RPA@r2SCAN gives CoGe₂ in Fm-3m a ΔE relative to I4/mcm of 19.46 meV per atom.
HSE06 gives SrNbO₃ in R-3c (remark: doubtful: it includes the strain energy of another functional's geometry) a ΔE relative to I4/mcm of 0.13 meV per atom.